First-principles data

* H-terminated GaN(0001)-(2×2) with N adatoms, reaction Zn(C2H5)2(g) + H* → ZnC2H5* + C2H6(g) (exchange with a surface group; the molecule's C atom bonds to the surface group's H atom, and the rest of the molecule stays on the surface) at a surface N adatom, slab model with a 1.05 nm² lateral cell: r2SCAN+rVV10 (remark: not checked against measurements; a lower path may exist) energy barrier measured from the adsorbed state 1.46 eV, apparent activation energy (TS relative to the separated reactants) 0.74 eV, energy barrier of the reverse surface reaction, from adsorbed products 2.00 eV, ΔE‡_overall, largest rise from any state to a subsequent one, desorption step included 1.46 eV
* RuCp2 adsorbed on bare IrO2(110), coverage 0.83 per nm², intact: r2SCAN+rVV10 (remark: partly dissociated, with a bond stretched by over 18%; distant slab atoms move, so it may depend on the cell's size; the thin slab distorts) min. d(Ru–Ir), adsorbate Ru to surface Ir 2.43 Å, min. d(Ru–O), adsorbate Ru to surface O 1.99 Å, min. d(C–Ir), adsorbate C to surface Ir 2.12 Å, min. d(C–O), adsorbate C to surface O 1.45 Å, largest change in Ru–C bond distance upon adsorption 1.662 Å, largest C-C bond length change upon adsorption 0.131 Å